According to PBE, TlCr5Te2Se6 in C2/m has a D<sub>calc</sub> of 6.15 g/cm^3, a cohesive energy of the solid of 3.51 eV atom⁻¹ and a DOS at the Fermi level of 0.17 per eV per atom.
According to PBE, CoB in Cmcm, orthorhombic has a D<sub>calc</sub> of 7.42 g/cm^3, a formation energy ΔE<sub>cp</sub> relative to the most competing phases of 22 meV per atom, a cohesive energy of the solid of 6.01 eV atom⁻¹ and a DOS at the Fermi level of 0.35 per eV per atom. Measurements on CoB (Pnma) find a density of 7.25 g/cm³ (291 K).
According to HSE06, Er<sub>3</sub>Cu<sub>3</sub>Sb<sub>4</sub> in I-43d, cubic (remark: 4f levels left out) has a computed lowest direct bandgap of 0.71 eV.
According to r²SCAN, SrRuSn<sub>4</sub> in I4/mcm, tetragonal has an E<sub>form</sub> of -0.30 eV atom⁻¹.